{"formula": "Na8Au2Te5Br2Cl28", "sg": "P-1", "xc": "r2SCAN+rVV10", "formation enthalpy [eV per atom]": -1.19}
{"formula": "BaLaSiO3N", "sg": "P212121", "xc": "r2SCAN", "formation enthalpy [eV per atom]": -2.88}
{"formula": "Mg2ZnO3 (magnesium zinc oxide)", "sg": "P4/mmm", "xc": "r2SCAN", "formation enthalpy [eV per atom]": -2.50}
{"formula": "Cs4PbSnGe2", "sg": "I-4", "xc": "r2SCAN+rVV10", "formation enthalpy [eV per atom]": -0.38}